Calculated properties

Ag3Cu2NiSn2 (Amm2), -1.5% biaxial strain in the (010) plane by GGA-PBEsol -> longest Cu bond length in the first coordination shell 3.158 angstrom, perpendicular strain ε_⊥ along the (010) normal 2.205 %
CsCl-type AlRh by r²SCAN -> polycrystalline shear wave velocity 3.599 km s⁻¹, Debye temperature derived from elastic moduli 505.7 K
Co3PdGeSi3 (Pm) by revPBE -> enthalpy of formation -0.4 eV per atom
TaNSe (P21/c), under uniaxial strain of +1.6% in the [010] direction by GGA-PBEsol -> density of states N(E) averaged over approximately E_F ± 0.4 eV 0.136 states/eV per atom, strain energy 2.180 meV/atom, uniaxial stress (tension positive) 3.203 GPa